Al6TiW (No. 123); r2SCAN; lowest zone-centre optic mode frequency (negative when imaginary) 137.1 cm^-1
Ba3N (No. 193), -1% [0001] uniaxial strain; PBE; cell volume per atom 45.0 Å³ per atom
In2AsSb (P-4m2), on the lattice of In2PSb; PBEsol; stiffness matrix element C44 28.43 GPa; νH 0.340; longitudinal wave speed cL in a polycrystal 3.914 km/s; S-wave velocity of the polycrystalline material 1.928 km/s; elastic-constant Debye temperature TD 207.9 K
O4Sn3Zn, 2D form, strained +4.5% along both in-plane axes; PBEsol (remark: doubtful); electron affinity χ 2.82 eV
S3Se5Ti2W2 (No. 6); PBE+D3(BJ); ρ_calc 6.806 g/cc; average nearest-neighbor distance 2.461 Å; lattice parameter along the a axis 5.753 Å; unit cell dimension b 3.276 Å; c 12.36 Å; cell angle beta (conventional cell) 91.03 degrees
CaF2-type In2Pt; PBE; lattice parameter along the a axis 6.477 Å; ρ_calc 10.38 g/cc; average nearest-neighbor distance 2.805 Å [measured: a = 6.353 Å (fluorite), density 10.94 g/cm³ (damiaoite, given as specific gravity)]
Cd4SSe2Te (No. 25), +2% strain along the [010] axis, no transverse cell relaxation; PET-OMAD-S (machine-learned potential); elastic strain energy 2.731 meV per atom; longitudinal stress in uniaxial tension (+) or compression (−) 1.502 GPa
CrN2Zr (No. 164), same cell size and shape as ZrMoN2; PBE; electronic density of states near the Fermi level (within about 0.2 eV) 0.473 states/eV per atom; spin polarization near the Fermi level 45.41 %; maximum local spin moment 2.050 μ_B